r²SCAN+rVV10 predicts that the reaction Si-N + H2O → Si-OH + H-N of one molecule with one Si-N bond in a-SiOCN containing 11 at.% H (Si40O40N18C10H14 cell) (at one 1.73 Å bond picked for a low transition state, with the attacked Si bonded to 2 O, 1 N and 1 C, and the leaving N to 3 Si at angles of 107° and 135° to the bond, before the molecule comes) (remark: the glass is a bond-switching model) has a Bader atomic charge Q of the attacked silicon centre of 3.07 e and a leaving N Bader charge of -2.31 e. r²SCAN+rVV10 predicts that the reaction Si-O + HCl → Si-Cl + H-O of one molecule with one Si-O bond in methyl-terminated OSG (SiCOH) with Me/Si ≈ 0.33 (Si30C10O55H30 cell) (at the top of the reaction barrier for one typical 1.62 Å bond, first shell of attacked Si: 4 O, of departing O: 2 Si, starting angle at O 132°) (remark: the glass is a bond-switching model; the highest of 2 saddles) has a Bader atomic charge Q of the attacked silicon centre of 3.20 e, a leaving O Bader charge of -1.49 e, a Bader charge of the chlorine from the molecule of -0.76 e and a Bader charge q(H) of the transferred atom of 0.67 e.